Computed values

SnS (tin(II) sulfide) (P4/nmm, No. 129) / r2SCAN+rVV10 / ρ: 4.90 g cm⁻³ / energy relative to competing phases: 62 meV atom⁻¹ / atomisation energy per atom: 3.73 eV/atom; vs experiment: SnS (Pnma): cohesive energy 682 kJ/mol, or 3.53 eV per atom (heats of formation); SnS (herzenbergite, Pnma): density 5.197 g/cm³ (calculated from cell, X-ray)
PbTeI6 (P312) / rev-vdW-DF2 / ρ: 5.28 g cm⁻³ / energy relative to competing phases: 15 meV atom⁻¹
Ni3CdZn2 (P4/mmm, No. 123) / r²SCAN / ρ: 9.22 g cm⁻³ / energy relative to competing phases: 35 meV atom⁻¹ / atomisation energy per atom: 3.14 eV/atom / N(EF): 0.33 per eV per atom
CuScS2 (P3m1) / r²SCAN / ρ: 3.96 g cm⁻³ / atomisation energy per atom: 4.95 eV/atom
AuGe2SbTe4 (Cmmm, No. 65) / r2SCAN+rVV10 / ρ: 7.61 g cm⁻³ / energy relative to competing phases: 71 meV atom⁻¹ / atomisation energy per atom: 3.11 eV/atom / N(EF): 0.25 per eV per atom
TiTa6W (R3m) / PBE / ρ: 15.37 g cm⁻³ / energy relative to competing phases: 22 meV atom⁻¹ / atomisation energy per atom: 7.81 eV/atom / N(EF): 1.28 per eV per atom
α-lead orthovanadate / r²SCAN / ρ: 7.11 g cm⁻³ / atomisation energy per atom: 5.19 eV/atom
Pd2GaAl2 (P-3m1) / PBE / ρ: 6.81 g cm⁻³ / energy relative to competing phases: 48 meV atom⁻¹ / atomisation energy per atom: 4.06 eV/atom / N(EF): 0.25 per eV per atom
KLi2LaF6 (P4/mmm) / r²SCAN / ρ: 4.36 g cm⁻³ / energy relative to competing phases: 39 meV atom⁻¹ / atomisation energy per atom: 4.97 eV/atom
orthorhombic iron(II) disulfide / r²SCAN / ρ: 4.93 g cm⁻³ / energy relative to competing phases: -94 meV atom⁻¹ / atomisation energy per atom: 4.04 eV/atom; vs experiment: density 4.9 g/cm³ (marcasite, specific gravity), cohesive energy 3.92 eV per atom (marcasite)
Y2PI2 (P-3m1) / r2SCAN+rVV10 / ρ: 5.03 g cm⁻³ / energy relative to competing phases: -98 meV atom⁻¹ / atomisation energy per atom: 4.80 eV/atom / N(EF): 0.28 per eV per atom
La3Os4Ge16 (I4/mmm, No. 139) / r²SCAN / ρ: 8.35 g cm⁻³ / energy relative to competing phases: 138 meV atom⁻¹ / atomisation energy per atom: 4.86 eV/atom / N(EF): 0.42 per eV per atom